Simulation summary

Within HSE06, a Ga vacancy with added H near the interface of amorphous SiO2 on amorphous InGaZnO4 (model 2) (2.4 Å into the a-InGaZnO4 from interface 1) (remark: one site in one model; the defect moves or rebonds away from this site; includes a wider rearrangement of the stack; its depth differs with its charge; not checked against measurements) is found to have a hydrogen binding energy (positive when bound, relative to the free atom) for a charge-conserving reaction at q = -1 of 3.72 eV.
an As dangling bond (backed by one Al, one Ga and one In) with added H near the interface of Al2O3 on As-terminated In0.5Ga0.5As(001) (interface 1 (Al2O3 on the upper As-terminated In0.5Ga0.5As(001) face), 1.1 Å into the In0.5Ga0.5As) was studied in r2SCAN (remark: one site in one model; a lower structure may be missing; not checked against measurements), where its hydrogen binding energy (positive when bound, relative to the free atom) for a charge-conserving reaction at q = 0 equals 2.83 eV, its binding energy of H in the p-type limit (E_F at the In0.5Ga0.5As VBM, free-atom reference, positive if bound) equals 2.55 eV, its E_b vs. free H atom (E_F = E_v + E_g/2 in In0.5Ga0.5As, > 0 if bound) equals 2.65 eV and its energy cost of removing the bound H as a free atom with E_F at the conduction band edge of In0.5Ga0.5As equals 2.74 eV.
an O vacancy with added H near the interface of amorphous Al2O3 on amorphous InGaZnO4 (2.0 Å into the amorphous Al2O3 from interface 2) was studied in HISS (remark: one site in one model; not checked against measurements), where its hydrogen binding energy (positive when bound, relative to the free atom) for a charge-conserving reaction at q = +1 equals 4.28 eV.
Within HISS, an O vacancy near the Si4O5N2-on-Si(001) interface after H addition to the defect (0.3 Å into the a-Si4O5N2 from interface 1) (remark: one site in one model; not checked against measurements) is found to have a hydrogen binding energy (positive when bound, relative to the free atom) for a charge-conserving reaction at q = 0 of 1.95 eV, an energy required to remove H as a free atom with E_F at the top of the Si valence band of 2.81 eV and a binding energy referenced to a single H atom in vacuum (Fermi level midway between the Si VBM and CBM, positive for exothermic binding) of 2.11 eV.
Within HSE06, a Si dangling bond (backed by three O) with added H near the interface of SiO2 on Si(001) (3.1 Å into the a-SiO2 from interface 1) (remark: one site in one model; a lower structure may be missing; this method missed its lab check) is found to have a hydrogen binding energy (positive when bound, relative to the free atom) for a charge-conserving reaction at q = 0 of 4.29 eV, an energy required to remove H as a free atom with E_F at the top of the Si valence band of 4.03 eV, a binding energy referenced to a single H atom in vacuum (Fermi level midway between the Si VBM and CBM, positive for exothermic binding) of 4.29 eV and an E_bind (isolated H atom reference, E_F = E_CBM(Si), > 0 if bound) of 4.29 eV.
Within HSE06, H-decorated O vacancy near the interface of amorphous Al2O3 on amorphous In3GaZn2O8 (0.4 Å into the a-Al2O3 from interface 2) (remark: one site in one model; a nearby site is lower; a lower state of another sort isn't counted; includes a wider rearrangement of the stack; a lower structure may be missing; the passivant doesn't stay bonded at the defect; not checked against measurements) is found to have a hydrogen binding energy (positive when bound, relative to the free atom) for a charge-conserving reaction at q = +2 of 1.49 eV.
Within HISS, Al on Zn's site with added H near the interface of amorphous Al2O3 on amorphous InGaZn4O7 (0.1 Å into the amorphous InGaZn4O7 from interface 1) (remark: one site in one model; the passivant doesn't stay bonded at the defect; its depth differs with its charge; not checked against measurements) is found to have a binding energy of H relative to a free H atom (positive if bound), Fermi level at the VBM of amorphous InGaZn4O7 of 5.62 eV, a binding energy E_b referenced to an isolated H atom, positive for a bound state, for the Fermi level at the middle of the amorphous InGaZn4O7 band gap of 3.92 eV and an energy released on binding a free H atom, with the Fermi level at the conduction-band minimum of amorphous InGaZn4O7 of 2.22 eV.
an O vacancy with added H near the interface of amorphous HfO2 on amorphous InGaZn4O7 (0.1 Å into the amorphous InGaZn4O7 from interface 2) was studied in r2SCAN (remark: one site in one model; a lower structure may be missing; the passivant doesn't stay bonded at the defect; includes a wider rearrangement of the stack; its depth differs with its charge; not checked against measurements), where its binding energy of H relative to a free H atom (positive if bound), Fermi level at the VBM of amorphous InGaZn4O7 equals 4.63 eV, its binding energy E_b referenced to an isolated H atom, positive for a bound state, for the Fermi level at the middle of the amorphous InGaZn4O7 band gap equals 3.97 eV and its energy released on binding a free H atom, with the Fermi level at the conduction-band minimum of amorphous InGaZn4O7 equals 3.31 eV.
Within HISS, the O-centered Hf₂O dangling bond near the monolayer WSe2–amorphous HfO2 interface after H addition (1.1 Å into the a-HfO2 from interface 1) (remark: one site in one model; a lower structure may be missing; not checked against measurements) is found to have a binding energy (positive if bound) relative to a free H atom (Fermi level at the VBM of monolayer WSe2) of 4.03 eV, a binding energy (positive if bound) relative to a free H atom (Fermi level at mid-gap of monolayer WSe2) of 3.12 eV and a binding energy (positive if bound) relative to a free H atom (Fermi level at the CBM of monolayer WSe2) of 2.22 eV.
Within HISS, W substituting for In, with extra H, close to the interface of amorphous Al2O3 with bixbyite-type In2O3(001) (at a depth of 6.6 Å from interface 1 in bixbyite In2O3) (remark: one site in one model; the passivant doesn't stay bonded at the defect; not checked against measurements) is found to have a hydrogen binding energy (positive when bound, relative to the free atom) for a charge-conserving reaction at q = +3 of 2.59 eV, a hydrogen binding energy (positive when bound, relative to the free atom) for a charge-conserving reaction at q = +2 of 1.78 eV and a H binding energy relative to the gas-phase atom (positive when bound, electron chemical potential at the CBM of bixbyite In2O3) of 1.92 eV.
Within r2SCAN, an In dangling bond (backed by two P and one O) with added H near the interface of Al2O3 on In-terminated InP(001) (0.4 Å into the InP from interface 1, its upper cation-terminated (001) face against Al2O3) (remark: one site in one model; includes a wider rearrangement of the stack; a lower structure may be missing; not checked against measurements) is found to have a binding energy of H in the p-type limit (E_F at the InP VBM, free-atom reference, positive if bound) of 1.83 eV and an E_b vs. free H atom (E_F = E_v + E_g/2 in InP, > 0 if bound) of 2.33 eV.
Within HISS, an O vacancy with added H near the interface of Al2O3 on GaN(0001) (Al2O3/GaN interface #1 (Ga-polar, (0001)), 0.8 Å on the amorphous Al2O3 side) (remark: one site in one model; a lower structure may be missing; the passivant doesn't stay bonded at the defect; includes a wider rearrangement of the stack; its depth differs with its charge; not checked against measurements) is found to have a binding energy of H in the p-type limit (E_F at the GaN VBM, free-atom reference, positive if bound) of 4.81 eV.
H-decorated O vacancy near the interface of amorphous Al2O3 on amorphous InGa3Zn2O8 (4.9 Å into the a-InGa3Zn2O8 from interface 1) was studied in r2SCAN (remark: one site in one model; a lower structure may be missing; the passivant doesn't stay bonded at the defect; not checked against measurements), where its hydrogen binding energy (positive when bound, relative to the free atom) for a charge-conserving reaction at q = +2 equals 2.48 eV.
a dangling bond on a Si atom back-bonded to three Si atoms, with H added, near the interface between HfO2 and Si(001) (at a depth of 0.6 Å in Si, measured from interface 1 between its upper (001) face and HfO2) was studied in HISS (remark: one site in one model; a nearby site is lower; a lower state of another sort isn't counted; a lower structure may be missing; the same calculation in HSE06 missed its lab check), where its energy required to remove H as a free atom with E_F at the top of the Si valence band equals 3.19 eV.
H-decorated O vacancy near the interface of amorphous HfO2 on amorphous In3GaZn2O8 (0.8 Å into the a-HfO2 from interface 1) was studied in r2SCAN (remark: one site in one model; the defect moves or rebonds away from this site; a lower structure may be missing; the passivant doesn't stay bonded at the defect; not checked against measurements), where its binding energy of H relative to a free H atom (positive if bound), Fermi level at the VBM of amorphous In3GaZn2O8 equals 3.62 eV, its binding energy E_b referenced to an isolated H atom, positive for a bound state, for the Fermi level at the middle of the amorphous In3GaZn2O8 band gap equals 3.03 eV and its energy released on binding a free H atom, with the Fermi level at the conduction-band minimum of amorphous In3GaZn2O8 equals 2.44 eV.
Within r2SCAN, an N dangling bond (backed by three Ga) with added H near the interface of SiO2 on GaN(1-100) (0.9 Å into the GaN from interface 2) (remark: one site in one model; a lower structure may be missing; not checked against measurements) is found to have a hydrogen binding energy (positive when bound, relative to the free atom) for a charge-conserving reaction at q = 0 of 4.94 eV, a binding energy of H in the p-type limit (E_F at the GaN VBM, free-atom reference, positive if bound) of 4.94 eV, an E_b vs. free H atom (E_F = E_v + E_g/2 in GaN, > 0 if bound) of 4.69 eV and an energy cost of removing the bound H as a free atom with E_F at the conduction band edge of GaN of 3.51 eV.